Simulation summary

PET-OMat-S (machine-learned potential) predicts that Mn₃FeAu₂C₂ in Pm, No. 6 has a transverse elastic wave velocity in the polycrystal of 2.360 km s⁻¹ and a θD from the mean sound velocity of 345.2 K.

PBEsol gives Ba₂MgTe₂F₂ in P4̄m2, No. 115 a lowest zone-center optical phonon frequency (negative if imaginary) of 58.28 1/cm, an average high-frequency dielectric constant of 5.011, a long-wavelength refractive index n∞ averaged over polarisation directions of 2.239 and a double refraction (ne − no) of -0.187.

HSE06 predicts that LaY₂Cd in Pmm2, No. 25 (lattice parameters set to LaY₂In values) has an electronic density of states near the Fermi level (within about 0.2 eV) of 0.927 states/eV per atom and a mean Fermi speed of 2.570 10⁵ m/s.

r²SCAN predicts that TaNb₂Au₆Ga₃ in Cmmm, No. 65 has a ΔHf of -0.10 eV/atom.

GFN1-xTB (tight binding) predicts that Ag₇Sn in Fm3̄m, No. 225 (under biaxial strain of +1% in the (111) plane) (remark: without LO-TO splitting) has a highest optical phonon frequency at Γ of 188 1/cm.

r²SCAN gives SrHOI in P6₃mc, No. 186 (external pressure of 1.5 GPa) a lattice constant a of 4.222 Å, a c of 11.34 Å, a ρ of 4.393 g/cm³ and an average nearest-neighbor distance of 1.871 Å.

PET-OMAD-S (machine-learned potential) gives lautite (CuAsS) in Pnma a mean phonon thermal conductivity κph at a temperature of 300 K of 6.174 W/(m·K) and an average lattice thermal conductivity of the isotopically pure crystal at room temperature of 6.205 W/(m·K).

SG4 predicts that SrCaSc₂P₂O₂ in Pm, No. 6 has a hole effective mass (harmonic mean over directions) of 0.471 m0, a Voigt–Reuss–Hill shear modulus of 12.73 GPa, an E_VRH of 35.38 GPa, a maximum zone-centre phonon frequency ω_max of the modelled cell of 584.5 1/cm, a Poisson's ratio νH in the Hill approximation of 0.389 and a longitudinal sound velocity vl (polycrystalline) of 4.881 km s⁻¹.